Simulation summary

| compound | method | remark | result |
|---|---|---|---|
| TaSi₂(101̄0)/TiW(100) [bcc (100)] | r2SCAN+rVV10 | - | W_sep 4.73 J/m²; shortest distance across the interface 2.40 Å; ΔΦ (TaSi₂ relative to TiW) 0.770 eV |
| Ag(111) in contact with AlF₃(011̄2) | r2SCAN+rVV10 | this method failed a lab check: a work of adhesion's change between two substrates | W_sep 0.340 J/m²; interfacial work of adhesion (bounded above by 2γ of the metal) 0.342 J/m²; contact angle θ 136 degrees |
| TiSe(101̄0)/MgAg(100), coincidence cell 3 | r2SCAN+rVV10 | - | W_sep 1.22 J/m²; shortest distance across the interface 2.58 Å; ΔΦ (TiSe relative to MgAg) -0.229 eV |
| Pnma GeSe(100) on P-3m1 PtS2(0001) | r2SCAN+rVV10 | - | W_sep 0.352 J/m²; shortest distance across the interface 3.17 Å; interface dipole -0.307 eV |
| hexagonal MoTe₂(0001)/Ca₂GeO₄(101) | r2SCAN+rVV10 | - | W_sep 0.370 J/m²; shortest distance across the interface 3.08 Å; interface dipole 0.566 eV |
| Fm-3m CaO(100) on Fm-3m BaTe(100), fit 2 | r2SCAN+rVV10 | - | W_sep 0.421 J/m²; shortest distance across the interface 2.86 Å; interface dipole -0.779 eV |
| RbLuO₂(0001)/CeO₂(111) | r2SCAN+rVV10 | - | W_sep 0.493 J/m²; shortest distance across the interface 3.27 Å; interface dipole -3.10 eV |
| InS(100)/CuInS₂(110) | r2SCAN+rVV10 | - | W_sep 0.482 J/m²; shortest distance across the interface 2.26 Å; interface dipole 0.344 eV |
| Nb₄AlC₃(0001)/Bi₂Se₃O₁₀(110), coincidence cell 2 | r2SCAN+rVV10 | this method failed a lab check: work of separation | W_sep 4.61 J/m² |
| Na₂S₅(001)/Ba₂ZnBi₂(010) | r2SCAN+rVV10 | - | W_sep 0.662 J/m²; shortest distance across the interface 2.67 Å; interface dipole 0.303 eV |
| NdS(100)/BaZnOS(010) | r2SCAN+rVV10 | this method failed a lab check: work of separation | W_sep 0.653 J/m² |
| Co₂Si(001)/HgCdO₂(111̄) | r2SCAN+rVV10 | this method failed a lab check: work of separation | W_sep 2.03 J/m² |
| CoSi₂(110)/RuAl(110) | r2SCAN+rVV10 | - | W_sep 4.45 J/m²; shortest distance across the interface 2.41 Å; ΔΦ (CoSi₂ relative to RuAl) 0.252 eV |
| TaO₂(100)/GeSb₂Te₄(0001) | r2SCAN+rVV10 | this method failed a lab check: work of separation | W_sep 0.279 J/m² |
| BaNb₄O₆(001)/LaOF(001) | r2SCAN+rVV10 | this method failed a lab check: work of separation | W_sep 1.58 J/m² |
| InSe(0001) [P6₃/mmc]/AgGaSe₂(101), coincidence cell 2 | r2SCAN+rVV10 | - | W_sep 0.225 J/m²; shortest distance across the interface 2.88 Å; interface dipole -0.264 eV |
| In(101)/YGa₂(0001), coincidence cell 3 | r2SCAN+rVV10 | - | W_sep 2.22 J/m²; shortest distance across the interface 3.06 Å; ΔΦ (In relative to YGa₂) 0.246 eV |
| Ca₃WO₆(101̄)/BaSnO₃(110) | r2SCAN+rVV10 | - | W_sep 2.75 J/m²; shortest distance across the interface 1.98 Å; interface dipole -0.351 eV |
| VP(101̄0)/CoB(110) | r2SCAN+rVV10 | - | W_sep 3.78 J/m²; shortest distance across the interface 2.09 Å; ΔΦ (VP relative to CoB) -0.354 eV |
| MgF₂(101)/InGaN₂(110) [wurtzite (10-10)] | r2SCAN+rVV10 | - | W_sep 0.665 J/m²; shortest distance across the interface 2.04 Å; interface dipole 0.168 eV |
| ZrS(001)/HfB₁₂(100) | r2SCAN+rVV10 | - | W_sep 2.00 J/m²; shortest distance across the interface 1.99 Å; ΔΦ (ZrS relative to HfB₁₂) -1.38 eV |
| Pt(110)/TlCl(110), coincidence cell 2 | r2SCAN+rVV10 | this method failed a lab check: work of separation | W_sep 1.47 J/m² |
| BaTe₃(100)/GaAs(110), coincidence cell 4 | r2SCAN+rVV10 | - | W_sep 0.383 J/m²; shortest distance across the interface 2.55 Å; interface dipole -0.101 eV |
| hexagonal MoS₂(0001)/Si(100) | r2SCAN+rVV10 | - | W_sep 0.656 J/m²; shortest distance across the interface 2.33 Å; interface dipole 0.390 eV |